formula	theory	remark	(+/0) defect level below the bottom of the conduction band [eV]	(0/-) defect level below the bottom of the conduction band [eV]
substitutional Fe on the B site (Fe_B) in freestanding monolayer h-BN	r2SCAN+rVV10 + SOC	the conduction band edge is a weakly bound state; such values missed their lab check	5.43	1.87